Computed values

When triclinic BaI4 (space group P-1, triclinic) is calculated with SevenNet-l3i5 (machine-learned potential), the bulk modulus K is 9 GPa.

When orthorhombic Rh5SiGe2 (space group Pmc21, orthorhombic) is calculated with SCAN (remark: doubtful: it includes the strain energy of another functional's geometry), the heat of formation is -0.61 eV atom⁻¹.

We ran DFT-r2SCAN on the (110) surface of Y3CuO6 (space group P-1) (8.6 Å film) and found that its calculated band gap is 1.05 eV.

We ran r²SCAN+SOC on Ba substituting for Sr in SrCa2Ga2 (space group I4/mmm) (1 in 5) and found that its density of states within about 0.4 eV of the Fermi energy is 0.778 states/eV per atom.

We ran BLYP on a germanium-on-indium substitution (Ge_In) in tetragonal Mg2AuIn (space group P4/mmm, tetragonal) (1 of 8 replaced) (remark: doubtful: it includes the strain energy of another functional's geometry) and found that its substitution energy is 0.24 eV.

We ran r²SCAN+rVV10 on the (100) surface of tetragonal CaZn2AlSi (space group I-4m2, tetragonal) (4.0 Å thick layer) and found that its surface energy is 1.12 J/m².

When a neutral cadmium vacancy (V_Cd) in trigonal OsCd2C6N6 (space group P-31m, trigonal) (30-atom host supercell, chemical potentials taken from the elemental phases) is calculated with DFT-PBEsol, the defect formation enthalpy ΔHf is 5.21 eV.

We ran DFT-r2SCAN on a manganese-on-titanium substitution (Mn_Ti) (site 1 of 2) in tetragonal Zr2Ti4CrN7 (space group I4/mmm, tetragonal) (12.5% Mn doping) (remark: not the ground state) and found that its density of states within about 0.4 eV of the Fermi energy is 0.376 states/eV per atom, its spin polarization near EF is -1.39 %, its cell spin magnetic moment is 8.735 μ_B and its largest single-site spin moment (m_max) is 3.787 μ_B.

When a neutral Si vacancy in Zr2CoSi (space group Pmc21) (32-atom cell, from the pure elements) is calculated with DFT-PBEsol, the defect formation enthalpy ΔHf is 3.27 eV.

We ran DFT-HSE06 on the (101) surface of tetragonal Sc3Ir2Zn (space group P4/mmm, tetragonal) (12.1 Å thick layer) and found that its WF is 3.77 eV.

We ran DFT-r2SCAN on rubidium replacing potassium (site 1 of 2) in K2PbSe4Zr (space group P2/m) (1 out of 8) and found that its substitution energy is -0.02 eV.

We ran PET-OMat-S (machine-learned potential) on Y6CoBiSb (space group P-6) and found that its transverse elastic wave velocity in the polycrystal is 2.135 km s⁻¹ and its Debye temperature derived from elastic moduli is 235.3 K.

We ran DFT-HSE06 on a (001) film of CaRuO3 (about 8 Å thick, with Se for the outermost O) and found that its calculated band gap is 0.00 eV.

We ran DFT-r2SCAN on a tungsten-on-iridium substitution (W_Ir) in A15 V3Ir (1 of 8 replaced) and found that its density of states within about 0.4 eV of the Fermi energy is 0.703 states/eV per atom.

When ScTlGeBr6 (space group P312) is calculated with DFT-PBEsol, the C13 is 12.67 GPa, the C33 is 14.32 GPa, the C44 is 7.83 GPa, the Poisson's ratio (Voigt–Reuss–Hill average) is 0.339, the aggregate compressional wave velocity VP is 2.362 km s⁻¹ and the transverse elastic wave velocity in the polycrystal is 1.167 km s⁻¹.

We ran DFT-r2SCAN on the (110) surface of tetragonal Mg3TiNi4 (space group P4/mmm, tetragonal) (4.2 Å thick layer) and found that its surface energy is 1.34 J/m².